The Pb_B defect in tetragonal Mg₃BN₃ (space group P4/mmm, #123) (1 out of 8) was studied in SOGGA (remark: doubtful), where its total magnetic moment per cell equals 0.001 μB and its maximum atom-resolved spin moment equals 0.000 μB.
Within vdW-DF2, P substituting for N in NiCN2 (space group Cmcm) (1 in 16) (remark: doubtful) is found to have a total magnetic moment per cell of 0.045 μB.
Within PBEsol, the In_Sn defect in orthorhombic Sn₂Cd₃MgO₈ (space group Imm2, #44) (1 out of 4) is found to have a total magnetic moment per cell of 1 μB and a maximum atom-resolved spin moment of 0.152 μB.
Within PBEsol, the neutral V_Sr defect in orthorhombic SnSr₂O₄ (space group Pbam, #55) (supercell size: 28 atoms) is found to have a total magnetic moment per cell of 2 μB and a maximum atom-resolved spin moment of 0.291 μB.
A neutral Ti vacancy in TiMnIrGe (space group F-43m) (32-atom cell) was studied in PBEsol (remark: doubtful: the moment doesn't fit the electron count, so bands are partly filled on this k-mesh), where its total magnetic moment per cell equals 3.778 μB and its maximum atom-resolved spin moment equals 1.208 μB.
Within PBEsol, the As_Se defect (site 1 of 2) in a sheet of In₂SSe₂ (1 out of 8) is found to have a total magnetic moment per cell of 1 μB and a maximum atom-resolved spin moment of 0.440 μB.
The Ti_W defect (site 2 of 2) in hexagonal MoWS₃Se (space group P-6m2, #187) (1 out of 6) was studied in HSE06+D3(BJ) (remark: doubtful), where its total magnetic moment per cell equals 0.500 μB and its maximum atom-resolved spin moment equals 0.149 μB.
Within r2SCAN, the Ti_V defect in monoclinic V₂CaO₆ (space group C2/c, #15) (1 out of 8) is found to have a total magnetic moment per cell of 1 μB and a maximum atom-resolved spin moment of 0.751 μB.